{"compound": "CoAl2", "space_group": "Fm-3m", "system": "on the lattice of PtAl2", "method": "HSE", "remark": "doubtful", "lowest q = 0 optical phonon frequency ν_opt (minus sign if imaginary) [1/cm]": 259.3}
{"compound": "orthorhombic Ti2MnFePt4", "space_group": "Cmmm", "method": "r2SCAN+rVV10", "average volume per atom [Å^3/atom]": 14.5}
{"compound": "triclinic YSc5WO12", "space_group": "P1", "system": "(001) biaxial strain, ε = -1%", "method": "PET-OMAD-S (machine-learned potential)", "energy relative to the unstrained structure [meV/atom]": 2.070, "average in-plane stress (tensile positive) [GPa]": -2.912}
{"compound": "tetragonal RuCu8", "space_group": "I4/mmm", "system": "under 12 GPa pressure", "method": "HSE", "calculated band-gap energy [eV]": 0.00}
{"compound": "hexagonal SrMn2H6", "space_group": "P6/mmm", "method": "HSE", "lowest q = 0 optical phonon frequency ν_opt (minus sign if imaginary) [1/cm]": 110.9}
{"compound": "trigonal BaSWO6", "space_group": "P3", "method": "r²SCAN", "C11 [GPa]": 72.69, "C12 [GPa]": 89.35, "C13 [GPa]": 37.13, "C33 [GPa]": 43.28, "C44 [GPa]": 22.42}
{"compound": "monoclinic CuBi2CrO6", "space_group": "C2/m", "method": "SOGGA", "net spin moment [μB per atom]": 0.10}
{"compound": "rhombohedral Pb3ZnS2Se2", "space_group": "R3m", "method": "GGA-PBEsol", "average volume per atom [Å^3/atom]": 24.3}
{"compound": "Ra2Be4AsP3", "space_group": "Amm2", "method": "TASK", "calculated direct gap Eg,dir [eV]": 1.604}
{"compound": "tetragonal LuNa2GaS4", "space_group": "I-4", "method": "PET-OMat-S (machine-learned potential)", "E_f [eV atom⁻¹]": -1.27}
{"compound": "monoclinic BeZn3Te3S", "space_group": "Cm", "method": "r²SCAN", "lowest q = 0 optical phonon frequency ν_opt (minus sign if imaginary) [1/cm]": 70.17, "average high-frequency dielectric constant": 7.178, "zero-frequency electronic refractive index (directional average)": 2.679}
{"compound": "monoclinic LuYO3", "space_group": "P21/m", "method": "r2SCAN+D3(BJ)", "εs": 11.7}
{"compound": "CdBe2S2Se", "space_group": "C222", "method": "r²SCAN", "remark": "without LO-TO splitting", "highest Γ-point phonon frequency [1/cm]": 585}
{"compound": "monoclinic ordered Sn0.25Ge0.5Si0.25O2", "space_group": "C2/m", "method": "HSE", "calculated direct gap Eg,dir [eV]": 3.895}
{"compound": "cubic PdCu2Al", "space_group": "F-43m", "method": "r²SCAN", "lowest q = 0 optical phonon frequency ν_opt (minus sign if imaginary) [1/cm]": 148.4}
{"compound": "YNi2In4", "space_group": "I4/mmm", "method": "SCAN+rVV10", "E_f [eV atom⁻¹]": -0.13}
{"compound": "cubic ordered Mn3In0.5Ga0.5C", "space_group": "Fm-3m", "method": "LDA", "remark": "doubtful: it includes the strain energy of another functional's geometry", "E_f [eV atom⁻¹]": 0.19}
{"compound": "AlB4N5", "space_group": "I-4m2", "method": "LAK", "hole effective mass (harmonic mean over directions) [m_e]": 0.942}
{"compound": "Mg5CdIr4Ag2", "space_group": "I4/mmm", "method": "r²SCAN", "DOS near EF (about ±0.4 eV) [states/eV per atom]": 0.333, "frequency of the highest optical mode at Γ in the computed cell [1/cm]": 342.4, "alloy formation enthalpy from the P4/mmm parent compounds Mg3Ir2Ag and Cd3Ir2Ag [meV/atom]": 19.87}
{"compound": "orthorhombic TiWPtAl5", "space_group": "Pmm2", "method": "HSE", "average volume per atom [Å^3/atom]": 15.1}
{"compound": "trigonal Ta4Si2CN", "space_group": "P-3m1", "method": "vdW-DF3-opt1", "DOS near EF (about ±0.2 eV) [states/eV per atom]": 0.349}
{"compound": "antiperovskite Er3InC", "space_group": "Pm-3m", "method": "MACE-MPA-0 (machine-learned potential)", "remark": "not the ground state", "average volume per atom [Å^3/atom]": 22.8}
{"compound": "tetragonal ordered Rb1.5K0.5Se", "space_group": "P-4m2", "method": "PET-MAD-S 1.6 (machine-learned potential)", "C44 [GPa]": 5.57, "Poisson's ratio (Voigt–Reuss–Hill average)": 0.307, "polycrystalline P-wave velocity [km s⁻¹]": 2.849, "S-wave velocity of the polycrystalline material [km s⁻¹]": 1.503, "Debye temperature from elastic wave velocities [K]": 144.1}
{"compound": "monoclinic Ga2Si2O7", "space_group": "C2/m", "method": "GGA-PBEsol", "E_f [eV atom⁻¹]": -2.41}
{"compound": "tetragonal Ag2HgSnSe4", "space_group": "I-42m", "method": "r²SCAN", "crystallographic density Dx [g/cm^3]": 6.264, "mean distance to the closest neighbouring atom [Å]": 2.603, "lattice constant a [Å]": 6.037, "c-axis length [Å]": 12.38, "Ag–neighbour distance averaged over the 4 closest atoms [Å]": 2.639, "lab value": "Ag2HgSnSe4 (orthorhombic, Pmn21): density 6.523 g/cm³ (calculated from X-ray data)"}
{"compound": "rhombohedral carbon dioxide", "space_group": "R-3m", "method": "QSGW", "calculated band-gap energy [eV]": 12.08}
{"compound": "monoclinic AuGaSe2", "space_group": "C2", "method": "GGA-PBEsol", "E_f [eV atom⁻¹]": -0.28}
{"compound": "cubic Ge2Si", "space_group": "Fm-3m", "method": "HSE", "remark": "doubtful: it relaxed to a cell whose proportions differ from the given one's by over 8%", "calculated band-gap energy [eV]": 0.00}
{"compound": "Hf2Si2TeSe", "space_group": "P4mm", "method": "r²SCAN", "E_f [eV atom⁻¹]": -0.93}
{"compound": "cubic TiPtSi", "space_group": "F-43m", "system": "under 2 GPa pressure", "method": "PET-OMAD-S (machine-learned potential)", "average lattice thermal conductivity at room temperature [W/m-K]": 30.85, "mean κ_lat of the monoisotopic crystal at room temperature [W/m-K]": 32.45}
{"compound": "orthorhombic ordered BeCdSe0.5Te1.5", "space_group": "Fmm2", "method": "PET-OMAD-S (machine-learned potential)", "lowest q = 0 optical phonon frequency ν_opt (minus sign if imaginary) [1/cm]": 60.22, "average lattice thermal conductivity at room temperature [W/m-K]": 7.195, "mean κ_lat of the monoisotopic crystal at room temperature [W/m-K]": 7.442}
{"compound": "tetragonal CaCdSi2N4", "space_group": "I-4", "method": "GGA-PBEsol", "electron band mass [m_e]": 0.33}